Calculated properties

La(CN2)F (Cmcm)
functional: HSE
clamped-ion dielectric permittivity ε(∞): 3.83
index of refraction: 1.96
refractive index anisotropy (Δn): 0.354
sub-bandgap reflectance: 0.105
electronic dipole polarizability: 7.70 Å³ per formula unit

Si(SeO3)2 (P21/c)
functional: r²SCAN
clamped-ion dielectric permittivity ε(∞): 3.26
ionic dielectric constant: 3.82
index of refraction: 1.80
refractive index anisotropy (Δn): 0.114
sub-bandgap reflectance: 0.082
electronic dipole polarizability: 12.1 Å³ per formula unit

TbAl3(BO3)4 (R32)
functional: r²SCAN
clamped-ion dielectric permittivity ε(∞): 3.09
ionic dielectric constant: 7.31
index of refraction: 1.76
refractive index anisotropy (Δn): 0.073
sub-bandgap reflectance: 0.076
electronic dipole polarizability: 17.7 Å³ per formula unit

CaAl2S4 (Cccm)
functional: HSE
clamped-ion dielectric permittivity ε(∞): 4.43
index of refraction: 2.11
refractive index anisotropy (Δn): 0.107
sub-bandgap reflectance: 0.127
electronic dipole polarizability: 19.6 Å³ per formula unit

C11H10Cl2N4OZn (Fdd2)
functional: HSE
clamped-ion dielectric permittivity ε(∞): 2.67
index of refraction: 1.63
refractive index anisotropy (Δn): 0.053
sub-bandgap reflectance: 0.058
electronic dipole polarizability: 29.5 Å³ per formula unit

K2Al2O3F2 (C2/m)
functional: r²SCAN
clamped-ion dielectric permittivity ε(∞): 2.20
ionic dielectric constant: 5.51
index of refraction: 1.48
refractive index anisotropy (Δn): 0.009
sub-bandgap reflectance: 0.038
electronic dipole polarizability: 9.53 Å³ per formula unit

Pr(HF)(BF4)2F (P21/m)
functional: r²SCAN
clamped-ion dielectric permittivity ε(∞): 1.98
ionic dielectric constant: 3.43
index of refraction: 1.41
refractive index anisotropy (Δn): 0.008
sub-bandgap reflectance: 0.029
electronic dipole polarizability: 10.1 Å³ per formula unit

B1 LiBr
functional: r²SCAN
clamped-ion dielectric permittivity ε(∞): 3.22
ionic dielectric constant: 11.1
index of refraction: 1.79
refractive index anisotropy (Δn): 0.000
sub-bandgap reflectance: 0.081
electronic dipole polarizability: 4.17 Å³ per formula unit
experimental value: electronic permittivity = 3.16 (square of refractive index), refractive index = 1.784 (NaCl type, at 589 nm, 291 K)

Zn4MnSe4S (Imm2)
functional: r²SCAN and PBEsol+U
clamped-ion dielectric permittivity ε(∞): 6.91
ionic dielectric constant: 3.00
index of refraction: 2.63
refractive index anisotropy (Δn): 0.029
sub-bandgap reflectance: 0.202
electronic dipole polarizability: 35.6 Å³ per formula unit

Cs2Pt (P63/mmc)
functional: HSE
clamped-ion dielectric permittivity ε(∞): 5.98
index of refraction: 2.45
refractive index anisotropy (Δn): 0.104
sub-bandgap reflectance: 0.176
electronic dipole polarizability: 17.0 Å³ per formula unit

Li6FeCl8 (I4/mmm)
functional: HSE
clamped-ion dielectric permittivity ε(∞): 2.90
index of refraction: 1.70
refractive index anisotropy (Δn): 0.003
sub-bandgap reflectance: 0.067
electronic dipole polarizability: 24.9 Å³ per formula unit

Al2CO (Pna21)
functional: r²SCAN
clamped-ion dielectric permittivity ε(∞): 4.92
ionic dielectric constant: 5.86
index of refraction: 2.22
refractive index anisotropy (Δn): 0.056
sub-bandgap reflectance: 0.143
electronic dipole polarizability: 6.02 Å³ per formula unit
experimental value: Al2CO (hexagonal, P63mc): refractive index = 2.16 (at 589 nm, along c)